DFT results

orthorhombic Co2Mo [Cmcm] by PBEsol => calculated Eg 0.00 eV
AuCu2NiSn2 [C2/m], (100) surface, 6.5 Å film by HSE06 => calculated Eg 0.00 eV
tetragonal Mo4Sc3 [I4/mmm], (100) surface, 4.8 Å thick by AM05 => calculated Eg 0.00 eV
PbLi2Na2Sb2, film with its surfaces parallel to the (10-11) planes, ≈8-Å-thick layer with the outermost Li substituted by Ag, indices in the ordered crystal's lattice basis by WC => calculated Eg 0.40 eV
tetragonal ordered Mg0.4Cd0.2Zn0.4Se [I-4m2], (100) surface, 4.1 Å thick by HISS => calculated Eg 3.57 eV
IrLaGe2, film with its surfaces parallel to the (001) planes, thickness ≈ 9 Å by HSE06 => calculated Eg 0.00 eV
trigonal Ba2NH [P-3m1], (11-20) surface, 7.7 Å thick by HSE06 => calculated Eg 0.97 eV
tetragonal RuZr5 [P4/mmm] by HSE06 => calculated Eg 0.00 eV